First-principles data

formula & symmetry & case & method & remark & result \\
\hline
In6Ga2Se5S3 & P3m1 & Pb substituting for In (site 4 of 6), 5.56% Pb & DFT (LDA) & doubtful & net μ$_{spin}$ per cell 0.246 μB; highest spin magnetic moment among all atomic sites 0.046 μB \\
TiVSi4 & F222 & - & DFT-PBEsol & doubtful: it includes the strain energy of another functional's geometry & ΔE$_f$ -0.6 eV atom⁻¹ \\
Mo$_3$WS$_5$Se$_3$ & P3m1, trigonal & neutral vacant Se site ($\mathrm{Va_{Se}}$) (site 2 of 3), 36-atom cell, from the pure elements & PET-OMat-S+D3(BJ) (machine-learned potential) & - & defect formation energy 3.0 eV \\
Mg3ZnO4 & R-3m & (11-20) surface, 7.6 Å film & PET-OMAD-S (machine-learned potential) & - & surface energy per unit area 2.1 J m⁻² \\
In4P2AsSb & Pmm2 & - & DFT-PBE & doubtful & Debye temperature from elastic wave velocities 241.3 K \\
magnesium tin nitride & P$\bar{6}$m2, hexagonal & - & SevenNet-0 (machine-learned potential) & - & atomic volume 13 Å³/atom \\
lanthanum yttriate & P3m1, trigonal & - & WC & doubtful: it includes the strain energy of another functional's geometry & ΔE$_f$ -3.6 eV atom⁻¹ \\
Cd2Zn2SeTe3 & R3m & (11-20) surface, 4.4 Å film & DFT-PBE & - & average nearest-neighbor distance ⟨d$_{NN}$⟩ 2.605 Å; slab thickness between the outermost nuclei 3.030 Å; shortest interatomic contact 2.591 Å \\